First-principles data

compound & case & theory & remark & reaction energy before product desorption, relative to the separated reactants [eV] & ΔE$_{r}$ for non-interacting reactants going to non-interacting products [eV] & product desorption energy [eV] \\
\hline
methylated amorphous SiO2 (a model of SiOCH), with 2.8 Si-CH3 and 1.4 OH per nm² & reaction O-H* + Hf(NMe2)4 → O-Hf(NMe2)3* + HNMe2 (Hf(NMe2)4 = tetrakis(dimethylamido)hafnium), 1.45 nm² cell & optB88-vdW//r²SCAN+rVV10 & not checked against measurements; one patch of a glass that a learned potential made; the slab may have a lower form & -2.61 & -1.76 & 0.85 \\